Simulation summary

With r2SCAN ΔSCF on r2SCAN+rVV10 geometries, we obtain for a surface W atom (bonded to 10 W, and to O of the adsorbate; 0.1 Å above the adsorbate-free surface's top heavy atom; one of 3 alike) beside intact adsorbed Si(OEt)4 on pristine tungsten (110) substrate (adsorbate coverage of 0.88 per nm²) (remark: its lab check passed, but had no case like this; partly dissociated, with a bond stretched by over 18%; at best metastable, as a reacted form is lower) a BE(W 4f7/2) relative to the Fermi edge with single-line experimental calibration of 31.34 eV, a binding energy offset of the tungsten 4f7/2 photoemission peak from the substrate's own peak of -0.05 eV, a W 4f7/2 XPS shift due to initial-state effects, measured from the substrate's own peak of 0.13 eV and a final-state component of the W 4f7/2 CLS (referenced to the substrate line) of -0.18 eV.